Simulation summary

triclinic Cs$_{3}$RbBi$_{4}$H$_{4}$ in P1; r2SCAN; energy of mixing from CsBiH and RbBiH in the C2/m structure 2.888 meV/atom